Simulation summary

## Cu1 S1 Te1 Y1 in Cm, No. 8
BLYP results
mean atomic volume: 26.2 Å^3/atom

## ordered In0.5Al0.5Sb in R3m, No. 160, under biaxial strain of -0.75% in the (0001) plane
HSE06 results
calculated bandgap energy: 1.10 eV

## Ba1 Mn1 P2 Rh1 in I-4m2, No. 119
r2SCAN results
lattice parameter a: 3.938 Å
cell length c: 12.37 Å
mass per unit volume: 6.184 g/cm^3
average distance from each atom to its closest neighbor: 2.501 Å

## Au1 In1 Mg2 in P4/mmm, No. 123
PBEsol results
C13: 64.65 GPa
C33: 74.50 GPa
C44: 32.20 GPa
polarization-averaged intraband plasma energy: 8.786 eV
bare in-plane plasma frequency ωp,ab: 8.575 eV
bare c-axis plasma frequency ωp,c: 9.195 eV

## Li2 Y1 Zr1 in Fm-3m, No. 225, using the YZrZn2 cell parameters
HSE06 results
electronic density of states near the Fermi level (within about 0.2 eV): 0.975 states/eV per atom

## Ba2 H7 Re1 in Cm, No. 8, under biaxial strain of -1.6% in the (001) plane
PBEsol results
E_strained − E_unstrained: 1.661 meV per atom
average of the two in-plane principal stresses (tension taken as positive): -1.205 GPa

## Ca2 N1 Sb1 Zn1 in P4/mmm, No. 123
HSE06 results
mean atomic volume: 20.1 Å^3/atom

## Al3 Fe4 in I4/mmm, No. 139, ε_[001] = +1.5%, uniaxial
HSE06 results
mean atomic volume: 13.4 Å^3/atom

## Cl2 F1 Lu1 in C2/c, No. 15
LDA results
calculated bandgap energy: 4.72 eV

## Cu2 Ni1 Pt1 in I4/mmm, No. 139
EAM (force field) results
Debye temperature from elastic wave velocities: 308.4 K

## Ge3 Ni2 Ta1 in P4/mmm, No. 123
HSE06 results
electronic density of states near the Fermi level (within about 0.4 eV): 0.367 states/eV per atom

## Sc2AlN3 in P-3m1
GW (G₀W₀@HSE06) results
calculated lowest direct bandgap: 3.388 eV

## Ca1 F5 Zn1 in C2/c, No. 15
optB88-vdW results
calculated bandgap energy: 0.00 eV

## Bi2SiO5 in Cmc21, -3% uniaxial strain along [100]
PET-OMAD-S+D3(BJ) (machine-learned potential) results
mean atomic volume: 13.3 Å^3/atom

## Hf1 S2 Sn1 Te2 in P3m1, No. 156
r2SCAN+rVV10 results
ΔEf: -0.84 eV/atom

## Zn8S6SeTe in R3m
HSEsol results
calculated lowest direct bandgap: 0.990 eV